Simulation summary

Crystal & Symmetry & Case & Theory & Theoretical VBM–CBM gap [eV] \\
\hline
NaBaHgSb & F$\bar{4}$3m, no. 216 & cell parameters taken from NaCaHgSb & HSE06 & 0.97 \\